Within r2SCAN, NH4Li2Be2F7 (space group Pnma) is found to have a per-atom electron population of the occupied N(2p) states of 4.2, an occupied N 2p band centre relative to the VBM of -5.27 eV, a per-atom electron population of the occupied H(1s) states of 0.4, an occupied H 1s band centre relative to the VBM of -5.28 eV, a per-atom electron population of the occupied F(2p) states of 5.7 and an occupied F 2p band centre relative to the VBM of -1.30 eV.